Computed values

| compound | space group | functional | average distance from the In site to its 4 nearest neighbors [Å] |
|---|---|---|---|
| Cs$_2$AuInH$_6$ | Cm | DFT (PBEsol) | 1.775 |
| SrIn$_2$O$_4$ | P2$_1$ | r2SCAN meta-GGA | 2.110 |
| In$_2$TeS$_4$ | C2/m | HSE06+D3 | 2.489 |
| ordered InP$_{0.375}$As$_{0.5}$Sb$_{0.125}$ | Pm | r2SCAN meta-GGA | 2.638 |
| ordered LiInSe$_{1.5}$Te$_{0.5}$ | C2 | r2SCAN meta-GGA | 2.652 |
| In$_2$B$_2$AsP$_3$ | Pm | r2SCAN meta-GGA | 2.511 |
| Au2In2Se3S | Pm | HSE06+D3 | 2.591 |
| In2SSeTe | Cm | r2SCAN meta-GGA | 2.646 |